Task: estimate the LDA result for WMo₃S₄Te₄ [Pm] (+3% equibiaxial strain in (001)).
Answer: direction-averaged hole mass mh (harmonic mean) 0.885 mₑ

Task: estimate the LDA result for B1 LiCl (+1% equibiaxial strain in (001)) (remark: doubtful).
Answer: direction-averaged hole mass mh (harmonic mean) 1.099 mₑ

Q: What does PBE+D3(BJ) give for SnGeF8 [C2/m]?
A: The direction-averaged hole mass mh (harmonic mean) is 3.284 mₑ, the G_Hill is 33.28 GPa, the VRH Young's modulus is 77.16 GPa and the Hill-averaged Poisson ratio is 0.159.

Task: estimate the r2SCAN result for a two-dimensional crystal of Bi₃SbTe₆ (+0.8% in-plane biaxial strain) (remark: doubtful).
Answer: direction-averaged hole mass mh (harmonic mean) 0.564 mₑ